Calculated properties

With r2SCAN+rVV10, we obtain for orthorhombic Ag1 K2 Nb1 S4 in Fddd a nearest-neighbour Nb–S distance of 2.30 angstrom, a nearest-neighbour Ag–S distance of 2.50 angstrom and a nearest-neighbour K–S distance of 3.34 angstrom.

With DFT-r2SCAN, we obtain for monoclinic Er1 N6 Tm5 in C2/m a hole effective mass along the b axis of 0.48 m0 and a hole effective mass perpendicular to that direction of 0.47 m0.